Relaxed structures from a DFT study of S on Si's site in SiGe (F-43m); an ordered alloy

They can include metastable forms, forms that only their symmetry keeps from distorting, and reference structures, such as a clean host or a free molecule. Many lattices were held, and may come from another functional. Learned potentials proposed many of the starting structures, and made any amorphous part.

A supercell with the defect (32 Ge, 1 S and 31 Si atoms, charge +1, net moment 1 μB), relaxed in r2SCAN:
64
Lattice="-0.0001 0 -11.0936 11.0935 0 0.0001 0 -11.0935 0" pbc="T T T"
Ge 5.565 -11.091 -11.092
Ge 2.778 -8.318 -11.089
Ge 8.317 -8.317 -11.089
Ge 11.091 -5.565 -11.092
Ge 5.542 -5.542 -11.086
Ge 2.81 -2.81 -11.057
Ge 8.318 -2.778 -11.089
Ge 11.028 -11.029 -10.99
Si 1.408 -9.695 -9.685
Si 6.937 -9.703 -9.703
Si 4.162 -6.932 -9.705
Si 9.702 -6.937 -9.703
Si 1.352 -4.162 -9.705
Si 6.931 -4.162 -9.705
Si 4.161 -1.352 -9.705
Si 9.695 -1.408 -9.685
Ge 2.775 -11.091 -8.302
Ge 8.321 -11.088 -8.317
Ge 5.549 -8.319 -8.317
Ge 11.088 -8.321 -8.317
Ge 2.781 -5.542 -8.325
Ge 8.319 -5.549 -8.317
Ge 5.542 -2.781 -8.325
Ge 11.091 -2.775 -8.301
Si 4.163 -9.703 -6.93
Si 9.706 -9.706 -6.933
Si 1.377 -6.925 -6.942
Si 6.934 -6.934 -6.933
Si 4.162 -4.162 -6.935
Si 9.702 -4.163 -6.93
Si 1.389 -1.389 -6.928
Si 6.925 -1.378 -6.942
Ge 0.001 -0.001 -5.551
Ge 5.55 -11.088 -5.546
Ge 2.777 -8.317 -5.55
Ge 8.321 -8.321 -5.546
Ge 5.549 -5.549 -5.547
Ge 11.088 -5.55 -5.546
Ge 2.778 -2.778 -5.549
Ge 8.317 -2.777 -5.55
Si 1.371 -9.702 -4.165
Si 6.934 -9.706 -4.161
Si 4.163 -6.937 -4.165
Si 9.706 -6.934 -4.161
Si 1.408 -4.182 -4.172
Si 6.937 -4.163 -4.164
Si 4.182 -1.408 -4.172
Si 9.701 -1.371 -4.165
Ge 2.876 -11.029 -2.838
Ge 0.002 -8.315 -2.772
Ge 5.55 -8.321 -2.779
Ge 2.775 -5.565 -2.776
Ge 8.321 -5.55 -2.779
Ge 11.029 -2.876 -2.838
Ge 5.565 -2.775 -2.776
Ge 8.316 -0.001 -2.772
Si 4.182 -9.695 -1.365
Si 9.702 -9.702 -1.402
Si 1.389 -6.939 -1.384
Si 6.925 -6.925 -1.396
Si 4.162 -4.162 -1.422
Si 9.695 -4.182 -1.365
S 1.395 -1.394 -1.378
Si 6.939 -1.389 -1.384

A supercell with the defect (32 Ge, 1 S and 31 Si atoms, charge +1, net moment 1 μB), relaxed in HSE06:
64
Lattice="-0.0001 0 -11.0936 11.0935 0 0.0001 0 -11.0935 0" pbc="T T T"
Ge 5.565 -11.092 -11.091
Ge 2.778 -8.317 -11.089
Ge 8.317 -8.318 -11.089
Ge 11.092 -5.566 -11.091
Ge 5.541 -5.541 -11.086
Ge 2.806 -2.807 -11.06
Ge 8.317 -2.778 -11.088
Ge 11.03 -11.03 -10.992
Si 1.41 -9.695 -9.685
Si 6.937 -9.702 -9.704
Si 4.162 -6.931 -9.705
Si 9.702 -6.937 -9.704
Si 1.352 -4.16 -9.706
Si 6.931 -4.162 -9.705
Si 4.16 -1.353 -9.707
Si 9.695 -1.41 -9.685
Ge 2.776 -11.092 -8.301
Ge 8.321 -11.089 -8.317
Ge 5.55 -8.32 -8.317
Ge 11.088 -8.322 -8.317
Ge 2.781 -5.541 -8.325
Ge 8.32 -5.55 -8.317
Ge 5.541 -2.781 -8.325
Ge 11.092 -2.775 -8.301
Si 4.163 -9.702 -6.93
Si 9.706 -9.706 -6.933
Si 1.378 -6.925 -6.942
Si 6.934 -6.934 -6.933
Si 4.162 -4.162 -6.936
Si 9.702 -4.163 -6.93
Si 1.389 -1.388 -6.928
Si 6.925 -1.378 -6.942
Ge 0.002 -0.002 -5.551
Ge 5.55 -11.089 -5.545
Ge 2.777 -8.318 -5.549
Ge 8.321 -8.321 -5.545
Ge 5.55 -5.55 -5.547
Ge 11.088 -5.55 -5.545
Ge 2.778 -2.778 -5.549
Ge 8.318 -2.777 -5.549
Si 1.37 -9.701 -4.166
Si 6.933 -9.706 -4.161
Si 4.163 -6.937 -4.165
Si 9.706 -6.933 -4.161
Si 1.41 -4.182 -4.172
Si 6.937 -4.163 -4.165
Si 4.182 -1.41 -4.172
Si 9.701 -1.37 -4.166
Ge 2.875 -11.03 -2.837
Ge 0.002 -8.315 -2.771
Ge 5.55 -8.322 -2.778
Ge 2.776 -5.566 -2.775
Ge 8.321 -5.55 -2.778
Ge 11.03 -2.874 -2.837
Ge 5.566 -2.775 -2.775
Ge 8.315 -0.002 -2.771
Si 4.181 -9.695 -1.363
Si 9.701 -9.701 -1.403
Si 1.389 -6.939 -1.385
Si 6.925 -6.925 -1.395
Si 4.161 -4.16 -1.421
Si 9.695 -4.182 -1.363
S 1.393 -1.392 -1.381
Si 6.939 -1.388 -1.385

A supercell with the defect (32 Ge, 1 S and 31 Si atoms, charge +1, net moment 1 μB), relaxed in PBEsol:
64
Lattice="-0.0001 0 -11.0936 11.0935 0 0.0001 0 -11.0935 0" pbc="T T T"
Ge 5.566 -11.092 -11.091
Ge 2.779 -8.317 -11.088
Ge 8.317 -8.317 -11.089
Ge 11.092 -5.567 -11.09
Ge 5.542 -5.542 -11.084
Ge 2.809 -2.81 -11.057
Ge 8.317 -2.779 -11.088
Ge 11.033 -11.033 -10.999
Si 1.41 -9.697 -9.686
Si 6.937 -9.702 -9.704
Si 4.163 -6.932 -9.704
Si 9.702 -6.937 -9.704
Si 1.351 -4.162 -9.705
Si 6.931 -4.163 -9.704
Si 4.161 -1.352 -9.705
Si 9.697 -1.411 -9.685
Ge 2.776 -11.092 -8.3
Ge 8.323 -11.088 -8.319
Ge 5.55 -8.32 -8.317
Ge 11.087 -8.323 -8.319
Ge 2.782 -5.542 -8.325
Ge 8.32 -5.549 -8.317
Ge 5.542 -2.783 -8.325
Ge 11.092 -2.776 -8.3
Si 4.163 -9.702 -6.93
Si 9.705 -9.706 -6.935
Si 1.375 -6.924 -6.943
Si 6.934 -6.934 -6.933
Si 4.163 -4.163 -6.935
Si 9.702 -4.163 -6.93
Si 1.389 -1.389 -6.927
Si 6.924 -1.375 -6.943
Ge 0 0 -5.553
Ge 5.548 -11.088 -5.544
Ge 2.778 -8.318 -5.55
Ge 8.32 -8.32 -5.546
Ge 5.55 -5.549 -5.546
Ge 11.087 -5.547 -5.544
Ge 2.779 -2.779 -5.549
Ge 8.317 -2.777 -5.549
Si 1.368 -9.7 -4.167
Si 6.932 -9.706 -4.161
Si 4.163 -6.937 -4.165
Si 9.705 -6.932 -4.161
Si 1.411 -4.181 -4.17
Si 6.937 -4.163 -4.164
Si 4.181 -1.411 -4.17
Si 9.7 -1.368 -4.167
Ge 2.868 -11.033 -2.834
Ge 0 -8.313 -2.773
Ge 5.548 -8.323 -2.779
Ge 2.776 -5.567 -2.775
Ge 8.323 -5.547 -2.779
Ge 11.034 -2.867 -2.833
Ge 5.567 -2.776 -2.774
Ge 8.314 0 -2.773
Si 4.181 -9.697 -1.363
Si 9.7 -9.7 -1.405
Si 1.389 -6.94 -1.384
Si 6.924 -6.924 -1.398
Si 4.162 -4.162 -1.422
Si 9.697 -4.181 -1.362
S 1.393 -1.392 -1.38
Si 6.94 -1.389 -1.384

A supercell with the defect (32 Ge, 1 S and 31 Si atoms, charge +1, net moment 1 μB), relaxed in RPBE:
64
Lattice="-0.0001 0 -11.0936 11.0935 0 0.0001 0 -11.0935 0" pbc="T T T"
Ge 5.566 -11.092 -11.091
Ge 2.778 -8.317 -11.089
Ge 8.317 -8.317 -11.09
Ge 11.092 -5.566 -11.091
Ge 5.542 -5.542 -11.085
Ge 2.813 -2.813 -11.054
Ge 8.317 -2.778 -11.089
Ge 11.029 -11.029 -10.995
Si 1.41 -9.696 -9.685
Si 6.937 -9.703 -9.704
Si 4.162 -6.932 -9.704
Si 9.702 -6.938 -9.704
Si 1.352 -4.163 -9.704
Si 6.932 -4.163 -9.704
Si 4.162 -1.353 -9.704
Si 9.696 -1.41 -9.685
Ge 2.775 -11.092 -8.301
Ge 8.322 -11.088 -8.318
Ge 5.549 -8.32 -8.317
Ge 11.088 -8.322 -8.318
Ge 2.782 -5.542 -8.324
Ge 8.32 -5.549 -8.317
Ge 5.542 -2.782 -8.325
Ge 11.092 -2.775 -8.301
Si 4.163 -9.703 -6.93
Si 9.706 -9.706 -6.934
Si 1.376 -6.924 -6.943
Si 6.934 -6.934 -6.933
Si 4.162 -4.163 -6.935
Si 9.702 -4.163 -6.929
Si 1.389 -1.389 -6.927
Si 6.924 -1.377 -6.942
Ge 2.776 -8.317 -5.55
Ge 0.001 -0.001 -5.553
Ge 5.549 -11.088 -5.545
Ge 8.321 -8.321 -5.546
Ge 5.549 -5.549 -5.546
Ge 11.088 -5.548 -5.545
Ge 2.778 -2.778 -5.55
Ge 8.317 -2.777 -5.55
Si 1.369 -9.7 -4.167
Si 6.933 -9.706 -4.161
Si 4.163 -6.938 -4.165
Si 9.706 -6.933 -4.161
Si 1.41 -4.182 -4.171
Si 6.937 -4.163 -4.164
Si 4.181 -1.41 -4.171
Si 9.7 -1.369 -4.167
Ge 2.872 -11.029 -2.838
Ge 0.001 -8.314 -2.772
Ge 5.548 -8.322 -2.779
Ge 2.776 -5.566 -2.775
Ge 8.322 -5.549 -2.779
Ge 11.029 -2.871 -2.837
Ge 5.566 -2.775 -2.774
Ge 8.314 -0.001 -2.772
Si 4.181 -9.696 -1.363
Si 9.7 -9.7 -1.404
Si 1.389 -6.939 -1.384
Si 6.924 -6.925 -1.397
Si 4.163 -4.163 -1.421
Si 9.696 -4.182 -1.363
S 1.393 -1.392 -1.38
Si 6.94 -1.389 -1.384
